First-principles data

MgBiS₂Br, (100)-oriented film, about 13 Å thick (on the ordered crystal's own axes), with In for the outermost Bi
functional: HISS
conduction band minimum below the vacuum level: 3.39 eV